Computed values

Formula, Space group, Case, Functional, Remark, Result
Mn3Ga, Fm-3m, -, r2SCAN-L, -, volume 12.3 Å³ per atom
stannite-type CuMn2InSe4, I-42m, -2.25% isotropic strain within the (001) plane, r²SCAN, without LO-TO splitting, highest zone-center phonon 234 cm⁻¹
RhCu, P4mm, -, HSE, -, density of states within about 0.2 eV of the Fermi level 0.776 states/eV per atom
Ti2NbGe2Si4, C222, -, MACE-MPA-0 (machine-learned potential), -, lowest optical phonon at the zone centre (negative if imaginary) 145.2 cm⁻¹